DFT results

BaPd₈As₄ (I4/m, no. 87) was studied in r2SCAN meta-GGA, where its 4p-projected electron count per As site in the occupied bands equals 3.6 and its occupied As 4p band centre relative to EF equals -4.35 eV. Sn₃MoF₉ (Cc, no. 9) was studied in r2SCAN+U, where its 2p-projected electron count per F site in the occupied bands equals 5.6 and its fluorine 2p band centre (filled states only, valence band top at zero) equals -4.46 eV.